r2SCAN+rVV10 run on single In atom on suspended 1H-MoS₂ monolayer with a nearest opposite-face pair of S vacancies at 6% biaxial tension, as adsorbed, periodic sheet model with 79 atoms finished: highest filled level relative to the vacuum (on the atom's side) = -5.69 eV, lowest empty level relative to the vacuum (on the atom's side) = -5.52 eV
HSE06+rVV10 on r2SCAN+rVV10 geometries run on one Ti atom adsorbed on a freestanding 1H-MoS₂ monolayer bearing one upper-surface V_S, at 4% biaxial tension, where the adatom comes to rest from above, 2D periodic sheet model with 80 atoms finished: highest filled level relative to the vacuum (on the atom's side) = -5.90 eV, lowest empty level relative to the vacuum (on the atom's side) = -4.66 eV
r2SCAN+rVV10 run on one Ca atom on free-standing monolayer 1H-WSe2 with two neighbouring empty Se columns, where it lands, in a periodic sheet of 77 atoms finished: highest filled level relative to the vacuum (on the atom's side) = -4.68 eV, lowest empty level relative to the vacuum (on the atom's side) = -3.90 eV
HSE06+rVV10 on r2SCAN+rVV10 geometries run on Sn adatom on a free-standing 1H-WSe₂ monolayer with two neighbouring V_Se2 column vacancies, top and bottom Se missing in each, as adsorbed, periodic sheet model with 77 atoms finished: highest filled level relative to the vacuum (on the atom's side) = -5.56 eV, lowest empty level relative to the vacuum (on the atom's side) = -4.47 eV